Simulation summary

Crystal; Space group; Case; Theory; Remark; Result
InAlP2 (P-4m2) containing 1.4×10²¹ Cd atoms/cm³ in place of 12.5% of the Al atoms; -; ordered alloy, periodic array of neutral dopants, at the undoped r2SCAN lattice, no spin-orbit coupling; r²SCAN; "not checked against measurements; the band is ill-defined at some k-points"; "hole Fermi energy measured down from the top of the valence band 0.218 eV; EC − EF 2.128 eV"
magnesium zinc oxide MgZnO2; #26; Cu_Mg center, an ordered alloy, in the growth that favours it most, with chemical potentials relative to the elements of 0 eV for Cu and -4.38 eV for Mg; r2SCAN with HSE06 band edges; "the host itself is unstable; the chemical potentials are unsure; the defect may not keep this charge in a larger cell; not checked against measurements"; E_f(q = +2, EF = E_VBM) -0.07 eV
wz-ZnO with Y and compensating vacancies on 12.5% and 6.25% of the cation lattice sites, respectively; -; stress-free, one quasi-random Zn39Y6O48 cell, uniform polarization reversal through the layered hexagonal structure; r2SCAN+rVV10; includes an atom's hop to another site; "average volume per cation in the transition-state structure 22.97 Å³; c/a ratio at the transition state 1.294; calculated Eg (at the transition state) 1.58 eV"
the reaction Al(C2H5)3* → Al(C2H5)2* + C2H5* on Al/Rh-terminated RhAl(110) precovered with 3.0 CH2CHCH2 per nm²; -; 1.01 nm² cell; optB88-vdW//rev-vdW-DF2; "the same calculation in rev-vdW-DF2 missed its lab check on clean surfaces' barriers; the barrier may be too high, as the path starts above the reactants' lowest state; no saddle was found on the path"; "apparent barrier along the proposed path, referenced to the gas-phase reactant -0.68 eV; highest energy along the proposed pathway minus the clean-surface value, both relative to the gas phase 0.75 eV"
beta-Ga2O3; #12; Si_Ga–N_O, charge 0, at a 4-fold site of O and a 4-fold site of Ga, Cs symmetry, local vibrational mode: the 3rd highest of 4; PBEsol at r2SCAN's lattice; "its lab check passed, but had no case like this; may lie within the host's longitudinal optical band"; harmonic frequency 807 cm-1
zinc-blende InAs; #216; Cr_In center, charge +1, 2 unpaired electrons, no free-carrier scattering; HSE06 (partly with r2SCAN force constants) + T-matrix and Boltzmann transport; "the same calculation in r2SCAN missed its lab check on dopants that give free carriers; the defect's scattering is probably a little low; leaves out scattering by the defect's spin or reorientation"; "lattice contribution to the thermal conductivity at 300 K with 1 × 10¹⁷ defects per cm³ 27.2 W/m·K; lattice thermal conductivity (LTC) with 1 × 10^18 defects/cm^3 at T = 300 K 27.0 W/m·K; 300 K lattice thermal conductivity at a defect density of 1E19 cm-3 25.1 W/m·K; lattice thermal conductivity (LTC) with 1 × 10^20 defects/cm^3 at T = 300 K 16.8 W/m·K; phononic thermal conductivity at 300 K with 1 × 10²¹ defects per cubic centimetre 7.21 W/m·K"
aqueous conversion of [MoO(C2H3O2)(OH)2(H2O)2] (distorted octahedral, doublet, ligand bound by 1 carboxyl O) to [MoO(C2H4O2)(OH)3] (trigonal bipyramidal, doublet, ligand bound by 1 carboxyl O, protonated at carboxyl O); -; "balanced by liquid water; ligand, in any protonation state: acetate"; LC-ωPBE-D3(BJ)/SMD//B3LYP-D4 with no outer waters; not checked against measurements; standard Gibbs energy change at 25 °C -4.3 kJ mol⁻¹
Si(GeH3)(OH)2–GeH3 + H2O (aqueous Si–Ge cleavage, SiGe cluster model); -; 3 further explicit waters, in pure water, associative path; DLPNO-CCSD(T)/CBS//B3LYP-D4 plus ωB97M-V/SMD solvation; this method missed its lab check; "G_rel of the 1st TS (forming Si–O bond, 25 °C, zero at separated reactants) 61.9 kJ mol⁻¹; Gibbs free energy at 25 °C of adduct intermediate Int1 referenced to the infinitely separated reactants 57.4 kJ mol⁻¹; ΔG(separated reactants → TS2) for Si–Ge bond cleavage with transfer of hydrogen at 25 °C 83.1 kJ mol⁻¹; relative Gibbs energy ΔG of INT2 (bond cleaved, incoming group bound to the central atom, 25 °C, separated reactants as zero) 56.9 kJ mol⁻¹"
amorphous In-Ga-Zn oxide (In:Ga:Zn = 3:2:1); -; "Zn atom (neighbours O at 1.98, 1.98 and 1.99 Å; H at 1.67 Å; nearest metal Zn at 3.15 Å; 1.67 Å from the defect) at an O vacancy with one H 2.4 Å away (charge -1; as H on metal; the missing O was bonded to 1 In, 1 Ga and 2 Zn; the metals nearest to the vacant site are In at 1.7 Å, In at 1.9 Å, Ga at 2.5 Å, In at 2.5 Å and In at 3.4 Å)"; LAK ΔSCF on r2SCAN geometries; "not checked against measurements; a learned potential made the glass; it may ionize in a larger cell; metals trap two of the electrons, and in HSE06 such forms are almost never as stable as charge +1; without the cell's charged background, about 0.2 eV higher per unit of positive charge"; Zn 2p core-level binding energy shift relative to the Zn average in the defect-free film -0.03 eV
the reaction CoH(PF3)* → CoH* + PF3* on Co/Si-terminated CoSi2(110); -; -; harmonic transition-state theory on rev-vdW-DF2; this method missed its lab check on barriers; "lg(k_fwd/s⁻¹) at 200 °C 8.7; lg(k_fwd/s⁻¹) at 300 °C 9.4; lg(k_fwd/s⁻¹) at 400 °C 9.9; log10 of the reverse reaction rate per site in s⁻¹ at unit coverages and 300 °C 2.9"
Pca2₁ ZrO2 with an uncompensated oxygen-vacancy concentration of 3.12% of the O sublattice; -; (111) film at +2% biaxial strain, Zr32O62 cell, uniform polarization reversal with oxygen crossing the cation planes, through Pbcm; r2SCAN+rVV10; not checked against measurements; "polarisation switching barrier 138.7 meV per formula unit; ΔE between final and initial polarization states, E_final − E_initial, with dopants kept on their original sites 4.4 meV per formula unit; switched charge density along c divided by two (Ps) 68.6 μC/cm2; spontaneous polarization in the film thickness direction 39.2 μC/cm2"
niobium arsenide NbAs; #109; suspended (112)-oriented film, 1.13 nm in thickness,, 10 atomic layers, unlike faces with the top one Nb-terminated, with 3.2 N atoms/nm² adsorbed in an ordered layer on the top face; PBEsol on rescaled r2SCAN geometries; functionals differ widely on its moments; highest atom-resolved magnetic moment 0.00 μ_B
dangling bond of N3≡Ga• type near the SiO2 interface with both polar faces of Al0.25Ga0.75N; -; 0.6 Å into the Al0.25Ga0.75N from interface 1, the metal face, (0001), of Al0.25Ga0.75N against SiO2, total charge 0, reaction: among the atoms of Ga• + H2O, a step that breaks Ga-O and O-H and forms Al-O, Ga-H, Ga-O and Ga-O; r²SCAN; "one path at one site in one model; may include a change elsewhere in the stack; the reactants have a lower arrangement; not checked against measurements"; initial-state energy, EIS, with the lone neutral dangling bond and H2O in the gas phase as the energy zero -1.50 eV
As-terminated In0.5Ga0.5As(001)/Al2O3 heterostructure; -; "Ga atom (bonded to 3 As at 2.41 to 2.45 Å; 3.5 Å from the defect's centre; 2.9 Å into the In0.5Ga0.5As from the interface) at an As dangling bond (backed by one As, one Ga and one In) with O in place of the As (charge 0; 1.5 Å into the In0.5Ga0.5As from the interface) in a stack"; HSE; "one small model of the interface; the alloy is an ordered stand-in"; IAO partial charge on Ga in the ground state 0.24 e
N vacancy with added S near the interface of Si3N4 on the polar faces of GaN; -; 1.4 Å into the GaN from interface 1, the Ga face, (0001), of GaN against Si3N4; HISS; "one site in one model; a lower state of another sort isn't counted; not checked against measurements"; "binding energy Eb referenced to an isolated S atom, positive for a bound state, with the defect charge unchanged at -1 3.46 eV; binding energy with respect to free atomic sulfur for a Fermi level at the GaN conduction-band edge (positive means favourable) 4.09 eV"
tantalum boride TaB2; #191; Ni_B center; PBEsol on r2SCAN geometries; not checked against measurements; solution energy of Ni relative to bulk Ni and bulk B -0.52 eV
the reaction Si2H6* → SiH3SiH2* + H* on Si-terminated C54-TiSi2(111) precovered with 1.7 C6H6 per nm²; -; 1.82 nm² cell; RPBE//rev-vdW-DF2; -; "reverse activation barrier from the separately adsorbed products 0.18 eV; apparent activation energy relative to the gas-phase reactant 0.17 eV"
one oxygen atom introduced into the amorphous Pd80Si20 structure; -; in one cell, at the highest saddle of the easiest endless path, with nearby atoms Si 1.73, Si 1.96, Pd 2.24, Pd 2.26, Pd 2.32 Å away, without zero-point energy; RPBE on rescaled r2SCAN geometries; "not checked against measurements; for H in metallic glasses such barriers are mostly above the measured ones; a learned potential made the glass"; "activation energy for permeation per atom relative to triplet O2 gas 0.70 eV; activation energy for diffusion 1.20 eV"
Fe_Ga point defect close to the interface of amorphous Al2O3 on amorphous InGa3Zn2O8; -; 0.4 Å into the amorphous InGa3Zn2O8 from interface 1, at a site bonded to 4 O; HSE; "one site in one model; this method missed its lab check"; isotropic hyperfine coupling constant A_iso of the 57Fe nucleus with the most spin density, charge state +3 -18.1 MHz
rhombohedral AlLaO3; #167; H_i–Si_Al, charge 0, C1 symmetry, local vibrational mode: the 3rd highest of 3; r²SCAN; may depend on the cell's size and k-points; "mode kinetic energy fraction on the defect H 0.92; modal KE fraction (O neighbour, 1.73 Å from defect Si) 0.04; angle between the c axis and the displacement of the defect H atom 42 deg"
monoclinic HfO2; #14; V_O–V_Hf, on the O site with 3 Hf neighbours at a mean 2.08 Å, net spin 2 μB at charge +2 and 1 μB at charge +1; r²SCAN; one charge would lose its carrier to a band; "offset ΔQ of the potential energy curve minima for charge states +2 and +1 2.89 amu^½ Å; largest atomic displacement between the +2 and +1 charge states 0.15 Å"
amorphous Ga-Zn-O with Ga:Zn = 1:5; -; Ga atom (bonded to 4 O at 1.79 to 1.88 Å) (the lower in coupling of 2 such), defect-free, quenched sample 5; LAK on r2SCAN geometries; "such values missed their lab check; a learned potential made the glass"; ⁷¹Ga quadrupole coupling C_Q (eQV_zz/h) -13.4 MHz
h-BN; #194; V_B–C_B, at the measured lattice, charge -2; r²SCAN; such values missed their lab check; "initial-state N 1s core-level binding energy shift relative to the pristine crystal for an atom 3.1 Å from the defect center -0.74 eV; initial-state N 1s core-level binding energy shift relative to the pristine crystal for an atom 3.5 Å from the defect center -1.57 eV; initial-state N 1s core-level binding energy shift relative to the pristine crystal for an atom 3.6 Å from the defect center -2.17 eV; N 1s binding energy shift from the defect-free crystal in the initial-state approximation, for one atom 3.8 Å from the defect centre (lower value of 2 site types at this distance) -2.19 eV; initial-state N 1s core-level binding energy shift relative to the pristine crystal for an atom 3.8 Å from the defect center (higher value of 2 inequivalent site types at that distance) -0.34 eV"
initially bare Au(100), after adsorbing 17.8 H per nm²; -; reaction 1/2 H2(g) → H(surface), 1.34 nm² cell; rev-vdW-DF2//r2SCAN+rVV10; "r2SCAN+rVV10 missed its lab check; a rebuilt layer, which a real surface needn't reach"; "mean reaction energy between zero coverage and this coverage 0.24 eV; mean ΔE_rxn from 11.9 nm⁻² up to this coverage 0.42 eV"
Al-terminated D0₂₃-ZrAl3(110) with adsorbed Al(CH3CH(CH2)CH3)Br2; -; -; rev-vdW-DF2; -; "shortest adsorbate-to-substrate Al–Zr bond distance 2.92 Å; nearest-neighbour distance from adsorbate Al to surface Al 2.95 Å; shortest adsorbate-to-substrate Br–Al bond distance 2.47 Å; maximum Al-Br bond length within the adsorbate 2.69 Å; adsorbate Al–C bond length 1.99 Å; intramolecular C–C bond length of the adsorbed species 1.53 Å"
an N vacancy with added H near the interface of Al2SiO5 on GaN(0001); -; 0.8 Å into the GaN from interface 2, the N face, (000-1), of GaN against Al2SiO5; HSE; "one site in one model; the passivant doesn't stay bonded at the defect; its depth differs with its charge"; "M_tot (spin) for charge state +4 0.00 μ_B; distance from the H atom to its nearest bonded neighbor, O, in the +4 charge state 0.997 Å; q_IAO(H), charge state +4 0.41 e"
aqueous Si-Si bond oxidation reaction Si(SiH3)(OH)2-SiH3 + H2O2 (cluster model of silicon); -; 6 further explicit waters, etchant at 1 mol/L, an alternative to the lowest path found, multistep oxidation; ωB97M-V/SMD//B3LYP-D4; this method missed its lab check; effective activation Gibbs energy at 25 °C (maximum rise above the lowest preceding minimum, reactants included) 94.2 kJ mol⁻¹
near-surface outward diffusion of atomic H in the Al-terminated Al3Ti(110) slab; -; 1.4 H atoms/nm², from its most stable site 2.15 to 5 Å deep to that up to 2.15 Å deep, no tunneling; BEEF-vdW + harmonic transition-state theory on rescaled rev-vdW-DF2 geometries and vibrations; not checked against measurements; "common logarithm of the first-order rate constant (s⁻¹) at 200 °C 10.7; common logarithm of the first-order rate constant (s⁻¹) at 300 °C 11.1; common logarithm of the first-order rate constant (s⁻¹) at 400 °C 11.4"
intermetallic Ru2Al3; #139; Ga_Ru center; RPBE on r2SCAN geometries; not checked against measurements; solution energy of Ga relative to bulk Ga and bulk Ru 1.77 eV
Si on C's site near the interface of nitrided SiO2 on the polar faces of 4H-SiC; -; 5.8 Å into the 4H-SiC from interface 2, the C face, (000-1), of 4H-SiC against nitrided SiO2, at a site bonded to 4 Si; HSE; "one site in one model; this method missed its lab check"; disproportionation energy U_eff for 2 D^q → D^(q+1) + D^(q−1), q = +1 0.56 eV
CH3CH2CH2 on the (001) face of Al/Cu-terminated η2-CuAl in the b < c < a setting; -; -; RPBE//rev-vdW-DF2; the same calculation in rev-vdW-DF2 missed its lab check; ΔE_form (ref. CH4(g) and H2(g)) 1.98 eV
the aqueous oxidation of the Si-Si bond of Si(SiH3)3-SiH3 (a cluster model of silicon) by H2O2 with HF; -; 3 further explicit waters, etchant at 1 mol/L, its parts already together, an alternative to the lowest path found, one-step oxidation; ωB97M-V/C-PCM//B3LYP-D4; this method missed its lab check; effective activation Gibbs energy at 25 °C (maximum rise above the lowest preceding minimum, reactants included) 133.7 kJ mol⁻¹